Simulation summary

At the r²SCAN level, MnFePtNi9 [Amm2] shows a formation enthalpy of -0.1 eV atom⁻¹.
At the MACE-MPA-0 (machine-learned potential) level, Hf3Zr4Sc5Co2Bi4 [Amm2] shows a formation enthalpy of -0.3 eV atom⁻¹.
At the PET-OMAD-S (machine-learned potential) level, Rb5Hg19 [I4/m] shows a formation enthalpy of -0.2 eV atom⁻¹.
At the HSE06 level, Mo2S2SeTe [R3m] (remark: doubtful: it includes the strain energy of another functional's geometry) shows a formation enthalpy of -0.7 eV atom⁻¹.
At the rVV10 level, TiS3 (titanium trisulfide) [Cmcm] shows a formation enthalpy of -1.1 eV atom⁻¹.
According to LDA, RuCo3 [P-6m2] (remark: doubtful: it includes the strain energy of another functional's geometry) has a formation enthalpy of 0.1 eV atom⁻¹.
According to PET-MAD-S 1.6 (machine-learned potential), NbMoSi [Pnma] has a formation enthalpy of -0.6 eV atom⁻¹.
At the LDA level, In4GaPAs4 [Cm] (remark: doubtful: it includes the strain energy of another functional's geometry) shows a formation enthalpy of -0.2 eV atom⁻¹.
According to MACE-MPA-0 (machine-learned potential), Ba2Ca2Sn2AsP3 [Cm] has a formation enthalpy of -0.8 eV atom⁻¹.
At the LDA level, TiW2NbO8 [Cmm2] (remark: doubtful: it includes the strain energy of another functional's geometry) shows a formation enthalpy of -2.8 eV atom⁻¹.
At the r²SCAN level, Ir6TeS3 [R3] shows a formation enthalpy of 0.2 eV atom⁻¹.
At the r²SCAN level, Li2HgHF6 [C2/m] shows a formation enthalpy of -2.1 eV atom⁻¹.